formula; functional; remark; log10 of the rate constant in cm³ molecule⁻¹ s⁻¹ (100 °C, high-pressure limit); log10 of the rate constant in cm³ molecule⁻¹ s⁻¹ (200 °C, high-pressure limit); log10 of the rate constant in cm³ molecule⁻¹ s⁻¹ (300 °C, high-pressure limit); log10 of the rate constant in cm³ molecule⁻¹ s⁻¹ (400 °C, high-pressure limit)
Ta(CH3)3(NH2)Cl + NH3 → Ta(CH3)3(NH2)2 + HCl (gas-phase protonolysis); transition-state theory with Eckart tunneling on ωB97M-V//ωB97X-D3(BJ); "this method missed its lab check on rates; a lower saddle may exist"; -23.4; -21.3; -19.9; -18.9